Formula; Space group; Theory; Bulk modulus [GPa]
W3V5; Cmmm; PET-MAD-S 1.6 (machine-learned potential); 187
Co2AgTa; P4/mmm; PET-OMat-S (machine-learned potential); 162
RuGe2; C2/m; HSE06; 171
WNiCuAl; F-43m; PBEsol; 211
GaCuLaCa; F-43m; HSE06; 48
Sc2C; Fd-3m; r2SCAN; 89
Si2Se3S; C2; PBEsol; 24
SnMgPAs; I212121; PET-OMAD-S (machine-learned potential); 53